Computed values

Task: estimate the r2SCAN result for a Zn atom (bonded to 5 O; 3.46 Å from the defect) at an O vacancy holding one H (charge +1; as H on metal; the missing O was bonded to 2 In and 2 Zn; nearest metals Zn at 2.0 Å, Zn at 2.0 Å, In at 2.1 Å, Zn at 3.2 Å and Ga at 3.3 Å) in amorphous InGaZnO4 cooled from the melt at 270 K/ps (remark: not checked against measurements; a learned potential made the glass; includes a lasting rearrangement of the glass; without the cell's charged background, about 0.2 eV higher per unit of positive charge; with the core hole its sign may differ).
Answer: Zn 1s binding energy shift in the initial-state approximation, relative to the Zn mean in the pristine film -0.20 eV and Zn 1s BE shift (initial state only, same atom, defective minus pristine) -0.23 eV